With optB86b-vdW on r²SCAN geometries, we obtain for Si migration by the interstitial mechanism in TiTaN2 (I41/amd) (an ordered alloy) (remark: not checked against measurements) a true interstitial energy above the ground-state configuration on a host lattice site of 0.15 eV.